Simulation summary

loss of one O atom from adsorbed WO$_2$Cl to the surface, forming WOCl* and O*, on Si-terminated WSi$_2$(112) in the tetragonal phase | rev-vdW-DF2 (remark: this method puts whole depositions too far uphill; the surface itself rearranges) | Δ$_r$E for separately adsorbed species 0.05 eV